Computed values

Crystal, Method, Remark, Valence band discontinuity ΔEv (positive if higher in the film) [eV], Conduction band discontinuity ΔEc (positive if higher in the film) [eV]
trigonal Nd2O2S(0001)/cubic CeO2(111) junction, r2SCAN+rVV10 with HSE06 band edges, 4f levels left out, 0.898, 1.31